optPBE-vdW run on monoclinic ordered AlP0.25As0.75 [No. 6] finished: mean electron effective mass = 0.30 electron masses
LDA run on trigonal CaCu2Se2 [No. 164] finished: mean electron effective mass = 0.11 electron masses